Simulation summary

crystal & symmetry & system & method & energy quantum of the softest of the three localised carbon vibrations with the host held fixed [meV] & energy quantum of the second-highest of the three localised carbon vibrations with the host held fixed [meV] & ħω_max of the three C modes (fixed host) [meV] \\
\hline
MoP & P-6m2, hexagonal & C interstitial defect (C$_{\mathrm{i}}$), alternative low-energy site, C coordinated by 1 P and 3 Mo, 0.95 Å from the nearest ideal P position, with host P displaced off-lattice & r²SCAN & 77 & 77 & 121 \\